First-principles data

amorphous HfO2, one Kr atom, at one cell's bottleneck, in a ring of 4 Hf and 4 O atoms, centred 1.99 Å from the nearest atom of the undisturbed glass, closest contact Kr to O 2.47 Å by r²SCAN on r²SCAN+rVV10 geometries (remark: not checked against measurements; a learned potential made the glass; bonds of the glass change; a lower path may be missing) => barrier to permeation (highest point of the easiest path through the glass, relative to the free gas) 6.33 eV, barrier to diffusion (highest point of the easiest path through the glass, relative to the lowest site) 3.85 eV